USbBi (P4/nmm, No. 129), (001) in-plane biaxial strain of +3.6%, no out-of-plane cell relaxation | HISS | D(E) averaged from about 0.4 eV below to about 0.4 eV above E_F: 0.318 states/eV per atom | max. atomic spin moment m_s: 2.085 μ_B
MoNb2Ta3C6 (P3m1, No. 156) | DFT-PBEsol | D(E) averaged from about 0.4 eV below to about 0.4 eV above E_F: 0.385 states/eV per atom
Ni2FeB (Pnma, No. 62), biaxial ε_∥ = +1.5%, (001) plane | DFT (LDA) | D(E) averaged from about 0.4 eV below to about 0.4 eV above E_F: 0.810 states/eV per atom | spin polarization near the Fermi level: -47.92 % | max. atomic spin moment m_s: 2.249 μ_B
NbHf4S8Te2 (P3m1, No. 156), uniaxially strained by +2% along [11-20] | SOGGA | D(E) averaged from about 0.4 eV below to about 0.4 eV above E_F: 0.306 states/eV per atom
dimanganese boride (Fddd, No. 70) | r2SCAN-L | D(E) averaged from about 0.4 eV below to about 0.4 eV above E_F: 0.997 states/eV per atom
Y6AsBi3Sb2 (C2, No. 5), uniaxially strained by +3% along [100] | DFT-r2SCAN | D(E) averaged from about 0.4 eV below to about 0.4 eV above E_F: 0.129 states/eV per atom | energy difference ΔE with respect to the unstrained lattice: 6.909 meV per atom | uniaxial tensile stress (negative in compression): 2.535 GPa
RhCoRu6Sc8 (Cmmm, No. 65) | DFT-PBEsol | D(E) averaged from about 0.4 eV below to about 0.4 eV above E_F: 0.783 states/eV per atom
ZnNiO2 (R3m), spins parallel | DFT-PBEsol | D(E) averaged from about 0.4 eV below to about 0.4 eV above E_F: 0.523 states/eV per atom | spin polarization near the Fermi level: -76.99 % | max. atomic spin moment m_s: 1.521 μ_B